| compound | symmetry | method | result |
|---|---|---|---|
| AlSiP₃ | Pnma | r2SCAN | attenuation length at a wavelength of 30.4 nm from time-dependent DFT 280.7 nm; attenuation length at a wavelength of 58.4 nm from time-dependent DFT 38.8 nm; R(30.4 nm) from TDDFT 0.26 %; R(58.4 nm) from TDDFT 11.6 %; ratio of the absorption depth at 30.4 nm to that at 58.4 nm 7.2 |
| V2MoMnB4 | Pmm2 | r2SCAN | attenuation length at a wavelength of 30.4 nm from time-dependent DFT 16.3 nm; attenuation length at a wavelength of 58.4 nm from time-dependent DFT 6.6 nm; R(30.4 nm) from TDDFT 0.65 %; R(58.4 nm) from TDDFT 37.0 % |
| LaMnSi₂ | Cmcm | r2SCAN | attenuation length at a wavelength of 30.4 nm from time-dependent DFT 53.6 nm; attenuation length at a wavelength of 58.4 nm from time-dependent DFT 16.6 nm; R(30.4 nm) from TDDFT 0.60 %; R(58.4 nm) from TDDFT 3.12 % |
| Zr₂CN | R3̄m | r2SCAN | attenuation length at a wavelength of 30.4 nm from time-dependent DFT 6.8 nm; attenuation length at a wavelength of 58.4 nm from time-dependent DFT 9.9 nm; R(30.4 nm) from TDDFT 8.04 %; R(58.4 nm) from TDDFT 20.5 % |
| BaMn₂Ru₄O₁₁ | C2/c | r2SCAN | attenuation length at a wavelength of 30.4 nm from time-dependent DFT 13.8 nm; attenuation length at a wavelength of 58.4 nm from time-dependent DFT 5.0 nm; R(30.4 nm) from TDDFT 1.69 %; R(58.4 nm) from TDDFT 16.6 % |
| SrC6 | P63/mmc | r2SCAN | attenuation length at a wavelength of 30.4 nm from time-dependent DFT 28.1 nm; attenuation length at a wavelength of 58.4 nm from time-dependent DFT 7.5 nm; R(30.4 nm) from TDDFT 1.77 %; R(58.4 nm) from TDDFT 12.5 % |
| GaAl₃P₄ | P4̄3m | r2SCAN | attenuation length at a wavelength of 30.4 nm from time-dependent DFT 173.1 nm; attenuation length at a wavelength of 58.4 nm from time-dependent DFT 54.2 nm; R(30.4 nm) from TDDFT 0.14 %; R(58.4 nm) from TDDFT 5.4 % |
| RuAs₃O₇ | C222₁ | r2SCAN | attenuation length at a wavelength of 30.4 nm from time-dependent DFT 20.6 nm; attenuation length at a wavelength of 58.4 nm from time-dependent DFT 8.2 nm; R(30.4 nm) from TDDFT 0.65 %; R(58.4 nm) from TDDFT 11.2 % |
| K2Ce2Se5 | Cmce | r2SCAN | attenuation length at a wavelength of 30.4 nm from time-dependent DFT 53.2 nm; attenuation length at a wavelength of 58.4 nm from time-dependent DFT 15.5 nm; R(30.4 nm) from TDDFT 0.65 %; R(58.4 nm) from TDDFT 3 % |
| FeSi | Pm-3m | r2SCAN | attenuation length at a wavelength of 30.4 nm from time-dependent DFT 26.7 nm; attenuation length at a wavelength of 58.4 nm from time-dependent DFT 7.1 nm; R(30.4 nm) from TDDFT 0.80 %; R(58.4 nm) from TDDFT 36.0 % |
| AlMo4S8 | F-43m | r2SCAN | attenuation length at a wavelength of 30.4 nm from time-dependent DFT 25.8 nm; attenuation length at a wavelength of 58.4 nm from time-dependent DFT 8.7 nm; R(30.4 nm) from TDDFT 0.23 %; R(58.4 nm) from TDDFT 27.4 % |
| EuB₂S₄ | P2₁/c | r2SCAN | attenuation length at a wavelength of 30.4 nm from time-dependent DFT 54.6 nm; attenuation length at a wavelength of 58.4 nm from time-dependent DFT 12.5 nm; R(30.4 nm) from TDDFT 0.56 %; R(58.4 nm) from TDDFT 9.2 % |
| Si2BAs | I-42d | r2SCAN | attenuation length at a wavelength of 30.4 nm from time-dependent DFT 109.8 nm; attenuation length at a wavelength of 58.4 nm from time-dependent DFT 43.4 nm; R(30.4 nm) from TDDFT 0.24 %; R(58.4 nm) from TDDFT 10.8 % |
| CuNi4S8 | F-43m | r2SCAN | attenuation length at a wavelength of 30.4 nm from time-dependent DFT 52.8 nm; attenuation length at a wavelength of 58.4 nm from time-dependent DFT 9.6 nm; R(30.4 nm) from TDDFT 0.40 %; R(58.4 nm) from TDDFT 21.7 % |
| Ca3Al2P4 | C2/c | r2SCAN | attenuation length at a wavelength of 30.4 nm from time-dependent DFT 31.2 nm; attenuation length at a wavelength of 58.4 nm from time-dependent DFT 61.6 nm; R(30.4 nm) from TDDFT 0.88 %; R(58.4 nm) from TDDFT 1.7 % |
| Sr₂YIrO₆ | P2₁/c | r2SCAN | attenuation length at a wavelength of 30.4 nm from time-dependent DFT 13.7 nm; attenuation length at a wavelength of 58.4 nm from time-dependent DFT 10.9 nm; R(30.4 nm) from TDDFT 2.7 %; R(58.4 nm) from TDDFT 4.2 % |
| CrMnB₃ | Cmcm | r2SCAN | attenuation length at a wavelength of 30.4 nm from time-dependent DFT 29.0 nm; attenuation length at a wavelength of 58.4 nm from time-dependent DFT 6.1 nm; R(30.4 nm) from TDDFT 0.75 %; R(58.4 nm) from TDDFT 37.7 % |
| Gd2Co2Al | Immm | r2SCAN | attenuation length at a wavelength of 30.4 nm from time-dependent DFT 16.9 nm; attenuation length at a wavelength of 58.4 nm from time-dependent DFT 17.5 nm; R(30.4 nm) from TDDFT 1.22 %; R(58.4 nm) from TDDFT 1.8 % |
| YCo3B2 | P6/mmm | r2SCAN | attenuation length at a wavelength of 30.4 nm from time-dependent DFT 15.1 nm; attenuation length at a wavelength of 58.4 nm from time-dependent DFT 9.2 nm; R(30.4 nm) from TDDFT 2.36 %; R(58.4 nm) from TDDFT 10.2 % |
| Fe5Al3 | Im-3m | r2SCAN | attenuation length at a wavelength of 30.4 nm from time-dependent DFT 28.3 nm; attenuation length at a wavelength of 58.4 nm from time-dependent DFT 13.6 nm; R(30.4 nm) from TDDFT 0.47 %; R(58.4 nm) from TDDFT 11.6 % |
| InCr₄S₈ | F4̄3m | r2SCAN | attenuation length at a wavelength of 30.4 nm from time-dependent DFT 82.4 nm; attenuation length at a wavelength of 58.4 nm from time-dependent DFT 11.9 nm; R(30.4 nm) from TDDFT 0.14 %; R(58.4 nm) from TDDFT 13.6 %; ratio of the absorption depth at 30.4 nm to that at 58.4 nm 6.9 |
| MnNiAl | P6₃/mmc | r2SCAN | attenuation length at a wavelength of 30.4 nm from time-dependent DFT 26.0 nm; attenuation length at a wavelength of 58.4 nm from time-dependent DFT 13.2 nm; R(30.4 nm) from TDDFT 0.35 %; R(58.4 nm) from TDDFT 8.6 % |
| ZnAl₈ | I4/mmm | r2SCAN | attenuation length at a wavelength of 30.4 nm from time-dependent DFT 146.9 nm; attenuation length at a wavelength of 58.4 nm from time-dependent DFT 127.1 nm; R(30.4 nm) from TDDFT 0.13 %; R(58.4 nm) from TDDFT 3.4 % |
| orthorhombic CaVO₃ | - | r2SCAN | attenuation length at a wavelength of 30.4 nm from time-dependent DFT 13.1 nm; attenuation length at a wavelength of 58.4 nm from time-dependent DFT 6.8 nm; R(30.4 nm) from TDDFT 1.86 %; R(58.4 nm) from TDDFT 9.6 % |
| Ba₂PtAl | R3m | r2SCAN | attenuation length at a wavelength of 30.4 nm from time-dependent DFT 42.7 nm; attenuation length at a wavelength of 58.4 nm from time-dependent DFT 9.7 nm; R(30.4 nm) from TDDFT 0.35 %; R(58.4 nm) from TDDFT 5.7 % |
| Zn₂SiO₅ | Imm2 | r2SCAN | attenuation length at a wavelength of 30.4 nm from time-dependent DFT 20.6 nm; attenuation length at a wavelength of 58.4 nm from time-dependent DFT 11.3 nm; R(30.4 nm) from TDDFT 0.62 %; R(58.4 nm) from TDDFT 5.8 % |
| UZrIr₆ | P4/mmm | r2SCAN | attenuation length at a wavelength of 30.4 nm from time-dependent DFT 10.9 nm; attenuation length at a wavelength of 58.4 nm from time-dependent DFT 4.6 nm; R(30.4 nm) from TDDFT 3.74 %; R(58.4 nm) from TDDFT 25.3 % |
| Cs2TlRuF6 | Fm-3m | r2SCAN | attenuation length at a wavelength of 30.4 nm from time-dependent DFT 21.0 nm; attenuation length at a wavelength of 58.4 nm from time-dependent DFT 10.3 nm; R(30.4 nm) from TDDFT 0.58 %; R(58.4 nm) from TDDFT 6 % |
| MgCr₂V₂Se₈ | Imm2 | r2SCAN | attenuation length at a wavelength of 30.4 nm from time-dependent DFT 132.5 nm; attenuation length at a wavelength of 58.4 nm from time-dependent DFT 17.4 nm; R(30.4 nm) from TDDFT 0.09 %; R(58.4 nm) from TDDFT 9.8 % |
| B2 YMg | Pm3̄m | r2SCAN | attenuation length at a wavelength of 30.4 nm from time-dependent DFT 18.5 nm; attenuation length at a wavelength of 58.4 nm from time-dependent DFT 237.9 nm; R(30.4 nm) from TDDFT 0.94 %; R(58.4 nm) from TDDFT 0.00 %; ratio of the absorption depth at 30.4 nm to that at 58.4 nm 0.078 |
| Zr₆BI₁₂ | R3̄ | r2SCAN | attenuation length at a wavelength of 30.4 nm from time-dependent DFT 30.5 nm; attenuation length at a wavelength of 58.4 nm from time-dependent DFT 27.9 nm; R(30.4 nm) from TDDFT 0.42 %; R(58.4 nm) from TDDFT 4.8 %; ratio of the absorption depth at 30.4 nm to that at 58.4 nm 1.09 |
| Bi₃FeMo₂O₁₂ | C2/c | r2SCAN | attenuation length at a wavelength of 30.4 nm from time-dependent DFT 15.9 nm; attenuation length at a wavelength of 58.4 nm from time-dependent DFT 11.0 nm; R(30.4 nm) from TDDFT 0.61 %; R(58.4 nm) from TDDFT 6.65 % |